Calculated properties

When Ca₂CuO₃ (space group Immm) is calculated with r2SCAN+U (remark: without scattering by spins), the lattice thermal conductivity along a at 300 K by the Boltzmann equation in r2SCAN+U is 8.74 W/(m K), the lattice thermal conductivity along b at 300 K by the Boltzmann equation in r2SCAN+U is 11.34 W/(m K), the lattice thermal conductivity along c at 300 K by the Boltzmann equation in r2SCAN+U is 9.04 W/(m K), the lattice thermal conductivity in its best direction at 300 K by the Boltzmann equation in r2SCAN+U is 11.34 W/(m K) and the mean lattice thermal conductivity with one isotope of each element at 300 K by the Boltzmann equation in r2SCAN+U is 9.83 W/(m K).

When Fe3Ni (space group Fm-3m) is calculated with DFT-r2SCAN, the largest atomic moment is 3.06 μB, the magnetisation is 2.37 T, the size of the spin polarisation at Fermi level is 60 % and the lead of parallel spins over the best other order is 200 meV per magnetic atom.

When Bi₂MgO₄ (space group P4₂/mbc) is calculated with Meep, on r2SCAN+rVV10 with the gap of HSE06, the wire-grid extinction ratio at 193 nm is 37.2 dB and the wire-grid transmittance at 193 nm is 27 %.

We ran r2SCAN+rVV10, from the optical spectrum on ThTe2S (space group Cmcm) and found that its plasma energy of the free electrons is 5.57 eV.